Computed values

Q: What does PET-OMat-S (machine-learned potential) give for a sheet of TiVP2S6 (-0.8% biaxial strain in its plane)?
A: The energy difference ΔE with respect to the unstrained lattice is 1.046 meV/atom and the average in-plane stress σ2D (+ tensile, − compressive) is -0.707 N/m.

Task: estimate the r²SCAN+rVV10 result for ordered GeS0.5Se0.5 (space group #6).
Answer: cell volume per atom 22.5 A^3/atom